r²SCAN gives a defect pair of B on the Ga site and Ca on the Ga site in GaN (gallium nitride) (q = -1) a Bader charge on a single N atom at 1.1 Å from the defect centre of -1.90 e, a Bader charge on a single N atom at 2.2 Å from the defect centre of -1.59 e, an avg. Bader charge (2 Ga sites, 2.6 Å from defect center) of 1.59 e, an avg. Bader charge (2 N sites, 2.7 Å from defect center) of -1.79 e, an avg. Bader charge (2 Ga sites, 3.0 Å from defect center) of 1.59 e and an avg. Bader charge (2 N sites, 3.0 Å from defect center) of -1.67 e.
r2SCAN on r2SCAN+rVV10 geometries predicts that an N atom (in C4H12N2Si; bonded to 2 C and Si; N-C 1.45 Å, N-Si 1.71 Å) of the adsorbed product of the step N-SiH(NMe2)2* + H → N-SiH(NMe2)(NMeCH2)* + H2 (earlier: SiH(NMe2)3 binds at N-H and loses NMe2 as HNMe2) on NH₂/NH-terminated β-Si₃N₄(0001) with 6.0 NH₂ nm⁻² and 6.0 NH nm⁻² (0.67 nm⁻² coverage) (remark: the product may have lower forms) has a Bader charge on N in the ground state of -1.56 e, a Bader charge of N with the core hole (hole charge included) of -1.33 e and an adsorbate Bader electron gain in the core-hole state (overstates charge transfer) of 0.11.
r²SCAN predicts that a defect pair of B on the Al site and Li on the Al site in AlN (aluminum nitride) (charge -2, atom: N with 1 B at 1.54 Å, 2 Al at 1.86 to 1.87 Å and 1 Li at 2.12 Å, 1.5 Å from the defect) has a ground-state Bader charge of N of -2.31 e and a N Bader charge variation ΔQ with respect to the perfect lattice of 0.09 e.